Relaxed structures from a DFT study of interstitial B at the metastable form of the coincidence interface of Al-terminated θ-CuAl2(001) with Ta-terminated WC-type TaN(0001)

They can include metastable forms and reference structures, such as a clean host or a free molecule. Learned potentials proposed many of the starting structures, and made any amorphous part.

A slab (Al62Cu31N45Ta60), relaxed in r2SCAN with the first 48 atoms held:
198
Lattice="6.0007 6.0007 0 -12.0015 6.0007 0 0 0 35.87" pbc="T T F"
N 1.967 2.003 13.746
N -9.244 5.205 13.701
N -1.64 5.608 13.749
N 5.959 5.995 13.748
N -4.458 6.418 13.737
N -7.236 7.208 13.728
N -5.248 9.198 13.729
N -0.849 2.811 13.8
N -3.647 3.6 13.75
N 3.955 4.006 13.758
N -6.449 4.395 13.77
N 1.171 4.793 13.791
N 3.167 6.791 13.792
N 0.359 7.603 13.777
N -2.434 8.411 13.771
Ta -2.058 4.021 15.233
Ta -4.83 4.807 15.187
Ta -7.667 5.622 15.172
Ta -0.032 5.969 15.22
Ta -10.415 6.375 15.155
Ta -2.847 6.792 15.186
Ta 1.994 7.993 15.224
Ta -8.406 8.381 15.191
Ta -3.663 9.628 15.174
Ta -6.42 10.367 15.196
Ta -1.217 1.165 15.271
Ta 0.796 3.179 15.269
Ta 2.786 5.175 15.32
Ta -5.641 7.603 15.251
Ta -0.816 8.777 15.311
Cu -6.507 4.689 17.241
Cu -2.725 8.471 17.238
Cu -9.609 7.434 17.337
Cu -5.468 11.582 17.341
Cu -2.266 2.542 17.418
Cu -0.575 4.23 17.422
Al -4.4 3.554 17.631
Al -8.997 4.958 17.6
Al -4.42 6.395 17.588
Al -1.588 6.365 17.612
Al 1.157 6.792 17.597
Al -7.696 9.639 17.56
Al -7.13 7.01 17.697
Al -5.054 9.099 17.7
Al 0.059 1.906 17.804
Al 1.781 4.058 17.799
Al 3.898 6.176 17.794
Al -0.806 8.773 18.719
Ta -1.244 1.205 6.514
Ta 0.756 3.206 6.513
Ta -2.042 4.003 6.514
Ta -4.841 4.802 6.507
Ta 2.757 5.206 6.514
Ta -7.642 5.603 6.5
Ta -0.041 6.003 6.515
Ta -10.445 6.406 6.503
Ta -2.84 6.802 6.507
Ta -5.642 7.604 6.5
Ta 1.959 8.003 6.515
Ta -8.445 8.406 6.504
Ta -0.84 8.802 6.508
Ta -3.642 9.604 6.5
Ta -6.445 10.406 6.504
N 1.955 2.007 7.98
N -0.843 2.805 7.989
N -3.642 3.603 7.987
N 3.955 4.007 7.981
N -6.442 4.402 7.979
N 1.157 4.805 7.99
N -9.245 5.205 7.973
N -1.641 5.603 7.987
N 5.955 6.007 7.98
N -4.442 6.403 7.978
N 3.157 6.805 7.99
N -7.245 7.206 7.973
N 0.359 7.604 7.988
N -2.441 8.404 7.979
N -5.245 9.206 7.973
Ta -1.239 1.199 9.416
Ta 0.762 3.2 9.415
Ta -2.037 3.998 9.415
Ta -4.837 4.797 9.405
Ta 2.762 5.2 9.417
Ta -7.637 5.598 9.396
Ta -0.036 5.998 9.416
Ta -10.44 6.4 9.399
Ta -2.836 6.798 9.405
Ta -5.637 7.599 9.397
Ta 1.964 7.998 9.416
Ta -8.439 8.401 9.401
Ta -0.836 8.798 9.409
Ta -3.637 9.599 9.396
Ta -6.439 10.401 9.402
N -9.241 5.202 10.846
N 1.957 2.007 10.859
N -0.841 2.802 10.879
N -3.64 3.599 10.87
N 3.957 4.005 10.863
N -6.441 4.398 10.861
N 1.161 4.802 10.88
N -1.638 5.602 10.87
N 5.956 6.005 10.86
N -4.441 6.402 10.858
N 3.16 6.801 10.881
N -7.241 7.203 10.851
N 0.36 7.602 10.875
N -2.436 8.402 10.861
N -5.242 9.202 10.851
Ta -1.239 1.201 12.337
Ta 0.761 3.2 12.336
Ta -2.037 3.998 12.325
Ta -4.84 4.798 12.311
Ta 2.763 5.199 12.34
Ta -7.637 5.597 12.295
Ta -0.035 6 12.329
Ta -10.441 6.402 12.293
Ta -2.837 6.801 12.311
Ta -5.639 7.6 12.303
Ta 1.962 7.997 12.33
Ta -8.439 8.402 12.305
Ta -0.837 8.799 12.333
Ta -3.636 9.598 12.295
Ta -6.441 10.401 12.306
Cu -3.45 1.924 19.348
Cu 0.047 5.4 19.344
Cu -8.828 8.349 19.32
Cu -6.37 10.77 19.32
Cu -5.925 5.183 19.447
Cu -3.21 7.892 19.448
Al -1.91 3.87 19.847
Al -10.255 6.222 19.901
Al -1.151 1.056 20.368
Al 0.884 3.111 20.37
Al -8.298 4.264 20.608
Al -7.083 7.116 20.628
Al -5.14 9.037 20.638
Al 3.761 4.214 20.724
Al -3.876 5.837 20.728
Al 1.912 6.052 20.727
Al -1.118 7.125 20.749
Al -5.184 3.084 20.773
Cu -3.086 2.145 21.702
Cu -0.184 5.043 21.698
Cu -9.192 8.04 21.651
Cu -6.066 11.136 21.672
Cu -6.138 5.126 21.83
Cu -3.144 8.109 21.822
Al 0.808 1.143 22.86
Al -1.082 3.032 22.907
Al 1.885 4.133 22.916
Al -8.22 6.043 22.941
Al 3.869 6.086 22.927
Al -7.072 9.048 22.901
Al -2.21 6.021 22.998
Al -5.154 7.136 23.009
Al 0.791 7.172 22.972
Al -1.115 9.126 23.007
Al -4.078 10.16 22.977
Al -4.1 4.172 23.055
Cu -3.134 2.103 24.11
Cu -0.136 5.076 24.109
Cu -9.185 8.127 24.073
Cu -6.118 11.099 24.121
Cu -3.118 8.116 24.235
Cu -6.13 5.134 24.299
Al -7.183 7.219 25.137
Al 3.85 4.138 25.18
Al -10.131 6.084 25.2
Al -1.05 7.086 25.2
Al -1.101 1.134 25.279
Al -5.212 3.05 25.305
Al 0.766 3.04 25.271
Al -2.218 4.159 25.266
Al 1.918 6.057 25.258
Al -5.152 9.055 25.297
Al -8.183 4.223 25.401
Al -4.057 6.118 25.461
Cu -3.285 2.129 26.593
Cu -0.098 5.133 26.616
Cu -2.816 8.116 26.638
Cu -9.165 8.263 26.644
Cu -6.129 10.931 26.689
Cu -6.199 5.593 26.818
Al -8.626 6.063 27.449
Al 0.738 1.089 27.519
Al -6.667 8.304 27.468
Al -1.295 3.105 27.611
Al -4.29 4.169 27.625
Al -2.196 5.805 27.706
Cu 4.324 6.641 27.693
Al -0.163 7.625 27.668
Al -4.125 9.843 27.826
Al 3.781 4.306 27.931
Al 1.254 3.631 27.976
Al 1.924 6.202 28.023
Al -7.358 3.898 28.139
Al -4.56 6.949 28.163
Al -2.479 7.939 29.36

A slab (Al62Cu31N45Ta60), relaxed in r2SCAN with the first 48 atoms held:
198
Lattice="6.0007 6.0007 0 -12.0015 6.0007 0 0 0 35.87" pbc="T T F"
N 1.967 2.003 13.746
N -9.244 5.205 13.701
N -1.64 5.608 13.749
N 5.959 5.995 13.748
N -4.458 6.418 13.737
N -7.236 7.208 13.728
N -5.248 9.198 13.729
N -0.849 2.811 13.8
N -3.647 3.6 13.75
N 3.955 4.006 13.758
N -6.449 4.395 13.77
N 1.171 4.793 13.791
N 3.167 6.791 13.792
N 0.359 7.603 13.777
N -2.434 8.411 13.771
Ta -2.058 4.021 15.233
Ta -4.83 4.807 15.187
Ta -7.667 5.622 15.172
Ta -0.032 5.969 15.22
Ta -10.415 6.375 15.155
Ta -2.847 6.792 15.186
Ta 1.994 7.993 15.224
Ta -8.406 8.381 15.191
Ta -3.663 9.628 15.174
Ta -6.42 10.367 15.196
Ta -1.217 1.165 15.271
Ta 0.796 3.179 15.269
Ta 2.786 5.175 15.32
Ta -5.641 7.603 15.251
Ta -0.816 8.777 15.311
Cu -6.507 4.689 17.241
Cu -2.725 8.471 17.238
Cu -9.609 7.434 17.337
Cu -5.468 11.582 17.341
Cu -2.266 2.542 17.418
Cu -0.575 4.23 17.422
Al -4.4 3.554 17.631
Al -8.997 4.958 17.6
Al -4.42 6.395 17.588
Al -1.588 6.365 17.612
Al 1.157 6.792 17.597
Al -7.696 9.639 17.56
Al -7.13 7.01 17.697
Al -5.054 9.099 17.7
Al 0.059 1.906 17.804
Al 1.781 4.058 17.799
Al 3.898 6.176 17.794
Al -0.806 8.773 18.719
Ta -1.244 1.205 6.514
Ta 0.756 3.206 6.513
Ta -2.041 4.003 6.514
Ta -4.84 4.802 6.507
Ta 2.757 5.206 6.514
Ta -7.642 5.603 6.5
Ta -0.041 6.003 6.515
Ta -10.445 6.406 6.503
Ta -2.84 6.802 6.507
Ta -5.642 7.604 6.5
Ta 1.959 8.003 6.515
Ta -8.445 8.406 6.504
Ta -0.84 8.802 6.508
Ta -3.642 9.604 6.5
Ta -6.445 10.406 6.504
N 1.955 2.007 7.98
N -0.843 2.805 7.989
N -3.642 3.602 7.987
N 3.955 4.007 7.981
N -6.442 4.402 7.979
N 1.157 4.805 7.99
N -9.245 5.205 7.973
N -1.641 5.603 7.987
N 5.955 6.007 7.98
N -4.442 6.403 7.978
N 3.157 6.805 7.99
N -7.245 7.206 7.973
N 0.358 7.604 7.988
N -2.441 8.404 7.979
N -5.245 9.206 7.974
Ta -1.239 1.199 9.416
Ta 0.762 3.2 9.415
Ta -2.037 3.998 9.414
Ta -4.837 4.797 9.405
Ta 2.762 5.2 9.417
Ta -7.637 5.598 9.396
Ta -0.036 5.998 9.416
Ta -10.44 6.4 9.399
Ta -2.836 6.798 9.405
Ta -5.637 7.599 9.397
Ta 1.964 7.998 9.416
Ta -8.439 8.401 9.401
Ta -0.835 8.798 9.409
Ta -3.637 9.599 9.396
Ta -6.439 10.401 9.402
N -9.241 5.202 10.846
N 1.957 2.007 10.859
N -0.841 2.802 10.879
N -3.64 3.599 10.87
N 3.957 4.005 10.863
N -6.44 4.398 10.861
N 1.161 4.802 10.88
N -1.638 5.602 10.87
N 5.955 6.005 10.86
N -4.441 6.402 10.858
N 3.16 6.801 10.881
N -7.24 7.203 10.851
N 0.36 7.602 10.875
N -2.436 8.402 10.862
N -5.242 9.202 10.851
Ta -1.239 1.201 12.338
Ta 0.761 3.2 12.336
Ta -2.037 3.999 12.325
Ta -4.84 4.797 12.311
Ta 2.763 5.199 12.34
Ta -7.637 5.597 12.295
Ta -0.035 6 12.329
Ta -10.441 6.402 12.293
Ta -2.836 6.801 12.311
Ta -5.638 7.6 12.303
Ta 1.962 7.997 12.33
Ta -8.439 8.402 12.305
Ta -0.837 8.799 12.333
Ta -3.636 9.598 12.295
Ta -6.44 10.4 12.306
Cu -3.429 1.893 19.337
Cu 0.07 5.389 19.341
Cu -6.385 10.785 19.346
Cu -5.931 5.195 19.425
Cu -3.228 7.891 19.422
Cu -8.837 8.347 19.353
Al -1.894 3.858 19.831
Al -10.279 6.235 19.894
Al -1.142 1.045 20.38
Al 0.912 3.109 20.396
Al -8.32 4.286 20.587
Al -7.09 7.127 20.647
Al -5.145 3.081 20.715
Al -3.85 5.819 20.679
Al 1.952 6.018 20.731
Al -1.105 7.11 20.715
Al -5.162 9.055 20.654
Al 3.797 4.17 20.804
Cu -3.056 2.146 21.686
Cu -0.161 5.038 21.699
Cu -9.189 8.014 21.735
Cu -6.056 11.154 21.74
Cu -6.126 5.113 21.77
Cu -3.137 8.1 21.754
Al -1.042 3.034 22.908
Al 1.902 4.091 22.948
Al -5.171 7.147 22.922
Al 0.812 7.176 22.921
Al -1.102 9.078 22.915
Al 0.835 1.118 23.02
Al -4.046 4.163 22.988
Al -8.19 6.028 22.986
Al -2.167 6.02 22.987
Al 3.905 6.081 22.97
Al -7.075 9.074 23.03
Al -4.077 10.155 23.007
Cu -3.088 2.121 24.109
Cu -0.118 5.071 24.143
Cu -3.107 8.082 24.124
Cu -6.109 5.095 24.153
Cu -9.108 8.087 24.186
Cu -6.116 11.091 24.249
Al 1.967 6.032 25.037
Al -1.028 7.152 25.225
Al -5.154 3.045 25.252
Al 0.838 3.01 25.344
Al -8.153 4.134 25.293
Al -2.107 4.111 25.31
Al -4.027 6.037 25.281
Al -7.049 7.113 25.277
Al -5.123 9.024 25.309
Al -1.084 1.093 25.425
Al -10.067 6.011 25.403
Al 3.833 4.138 25.476
Cu -3.043 8.063 26.545
Cu -3.143 2.076 26.646
Cu -6.078 5.104 26.58
Cu -9.075 8.043 26.609
Cu 0.076 5.126 26.725
Cu -6.104 10.916 26.816
Al -3.994 4.179 27.513
Al -2.092 5.989 27.506
Al 0.43 7.567 27.483
Al -1.039 3.042 27.583
Al 2.403 5.872 27.56
Al -6.656 8.495 27.564
Al -3.938 10.105 27.569
Al -8.058 6.011 27.764
Al -4.729 6.793 27.802
Al -1.354 9.378 27.799
Al -10.934 6.871 27.938
Cu 4.618 6.689 27.96
Al 1.525 3.516 28.062
Al 4.124 4.413 28.772
Al -8.762 7.968 29.354

A slab (Al62BCu31N45Ta60), relaxed in r2SCAN with the first 48 atoms held:
199
Lattice="6.0007 6.0007 0 -12.0015 6.0007 0 0 0 35.87" pbc="T T F"
N 1.967 2.003 13.746
N -9.244 5.205 13.701
N -1.64 5.608 13.749
N 5.959 5.995 13.748
N -4.458 6.418 13.737
N -7.236 7.208 13.728
N -5.248 9.198 13.729
N -0.849 2.811 13.8
N -3.647 3.6 13.75
N 3.955 4.006 13.758
N -6.449 4.395 13.77
N 1.171 4.793 13.791
N 3.167 6.791 13.792
N 0.359 7.603 13.777
N -2.434 8.411 13.771
Ta -2.058 4.021 15.233
Ta -4.83 4.807 15.187
Ta -7.667 5.622 15.172
Ta -0.032 5.969 15.22
Ta -10.415 6.375 15.155
Ta -2.847 6.792 15.186
Ta 1.994 7.993 15.224
Ta -8.406 8.381 15.191
Ta -3.663 9.628 15.174
Ta -6.42 10.367 15.196
Ta -1.217 1.165 15.271
Ta 0.796 3.179 15.269
Ta 2.786 5.175 15.32
Ta -5.641 7.603 15.251
Ta -0.816 8.777 15.311
Cu -6.507 4.689 17.241
Cu -2.725 8.471 17.238
Cu -9.609 7.434 17.337
Cu -5.468 11.582 17.341
Cu -2.266 2.542 17.418
Cu -0.575 4.23 17.422
Al -4.4 3.554 17.631
Al -8.997 4.958 17.6
Al -4.42 6.395 17.588
Al -1.588 6.365 17.612
Al 1.157 6.792 17.597
Al -7.696 9.639 17.56
Al -7.13 7.01 17.697
Al -5.054 9.099 17.7
Al 0.059 1.906 17.804
Al 1.781 4.058 17.799
Al 3.898 6.176 17.794
Al -0.806 8.773 18.719
Ta -1.244 1.205 6.514
Ta 0.756 3.206 6.514
Ta -2.042 4.003 6.514
Ta -4.841 4.802 6.507
Ta 2.757 5.206 6.515
Ta -7.642 5.603 6.5
Ta -0.041 6.003 6.515
Ta -10.445 6.406 6.503
Ta -2.84 6.802 6.507
Ta -5.642 7.604 6.5
Ta 1.959 8.003 6.515
Ta -8.445 8.406 6.504
Ta -0.84 8.802 6.508
Ta -3.642 9.604 6.5
Ta -6.445 10.406 6.504
N 1.955 2.007 7.98
N -0.843 2.804 7.99
N -3.642 3.603 7.987
N 3.955 4.007 7.981
N -6.442 4.402 7.979
N 1.157 4.805 7.99
N -9.245 5.205 7.973
N -1.641 5.603 7.987
N 5.955 6.007 7.98
N -4.442 6.403 7.978
N 3.157 6.805 7.991
N -7.245 7.206 7.973
N 0.358 7.604 7.989
N -2.441 8.404 7.979
N -5.245 9.206 7.974
Ta -1.239 1.199 9.416
Ta 0.762 3.2 9.416
Ta -2.037 3.998 9.415
Ta -4.837 4.797 9.406
Ta 2.762 5.2 9.417
Ta -7.637 5.598 9.396
Ta -0.036 5.998 9.416
Ta -10.44 6.4 9.399
Ta -2.836 6.798 9.406
Ta -5.637 7.599 9.397
Ta 1.964 7.998 9.416
Ta -8.439 8.401 9.401
Ta -0.836 8.798 9.41
Ta -3.637 9.599 9.396
Ta -6.439 10.401 9.402
N -9.241 5.201 10.846
N 1.957 2.006 10.859
N -0.841 2.802 10.879
N -3.64 3.599 10.87
N 3.957 4.005 10.863
N -6.441 4.397 10.861
N 1.161 4.802 10.88
N -1.638 5.601 10.87
N 5.956 6.005 10.86
N -4.441 6.402 10.858
N 3.16 6.801 10.881
N -7.241 7.203 10.851
N 0.36 7.602 10.876
N -2.437 8.402 10.862
N -5.242 9.202 10.851
Ta -1.239 1.2 12.338
Ta 0.761 3.2 12.337
Ta -2.038 3.999 12.325
Ta -4.84 4.797 12.311
Ta 2.763 5.199 12.34
Ta -7.637 5.597 12.295
Ta -0.035 6 12.329
Ta -10.441 6.402 12.293
Ta -2.837 6.801 12.311
Ta -5.639 7.6 12.303
Ta 1.962 7.997 12.33
Ta -8.439 8.402 12.305
Ta -0.837 8.799 12.333
Ta -3.636 9.598 12.295
Ta -6.441 10.401 12.306
Cu -3.445 1.906 19.347
Cu -8.832 8.35 19.324
Cu -6.382 10.78 19.318
Cu -5.917 5.186 19.435
Cu 0.044 5.4 19.354
Cu -3.211 7.879 19.439
Al -1.908 3.863 19.84
Al -10.268 6.234 19.886
Al -1.156 1.062 20.372
Al 0.889 3.126 20.396
Al -8.316 4.282 20.57
Al -7.09 7.123 20.625
Al -5.145 9.062 20.622
Al 3.754 4.218 20.728
Al -3.854 5.816 20.712
Al -5.171 3.079 20.756
Al 1.903 6.053 20.752
Al -1.108 7.135 20.759
Cu -3.077 2.161 21.705
Cu -0.198 5.052 21.724
Cu -9.19 8.05 21.666
Cu -6.074 11.156 21.671
Cu -6.162 5.118 21.789
Cu -3.149 8.127 21.793
Al 0.822 1.151 22.886
Al -1.069 3.041 22.944
Al 1.857 4.14 22.93
Al 3.864 6.107 22.925
Al -5.194 7.159 22.924
Al -7.091 9.069 22.904
Al -4.094 4.19 23.015
Al -8.227 6.072 22.957
Al -2.211 6.061 23.02
Al 0.794 7.167 22.995
Al -1.113 9.092 22.971
Al -4.105 10.19 22.971
Cu -3.137 2.115 24.118
Cu -9.179 8.138 24.109
Cu -6.139 11.136 24.137
Cu -6.169 5.149 24.196
Cu -0.164 5.12 24.165
Cu -3.171 8.133 24.172
Al 3.774 4.205 25.117
Al -7.147 7.208 25.233
Al -1.128 1.175 25.344
Al -5.191 3.111 25.28
Al 0.771 3.106 25.322
Al -2.268 4.216 25.265
Al -10.145 6.124 25.286
Al -1.113 7.179 25.318
Al -5.185 9.1 25.324
Al -8.238 4.228 25.361
Al -4.16 6.137 25.386
Al 1.855 6.097 25.394
Cu -3.316 2.147 26.606
Cu -3.105 8.151 26.562
Cu -6.205 5.223 26.662
Cu -0.179 5.289 26.703
Cu -9.157 8.3 26.693
Cu -6.189 11.06 26.687
B 0.547 7.467 26.88
Al -8.37 6.103 27.513
Al -6.716 8.571 27.486
Al -0.944 9.086 27.516
Al 0.791 1.161 27.575
Al -1.357 3.246 27.644
Al -4.195 4.203 27.594
Al -2.356 5.986 27.623
Al -4.079 10.142 27.712
Cu -1.622 0.82 27.823
Al 3.637 4.551 27.75
Al 1.219 3.759 28.003
Al -4.845 6.899 28.056
Al 1.99 6.478 28.38
Al -0.359 6.982 28.991
Al -2.814 8.153 29.207
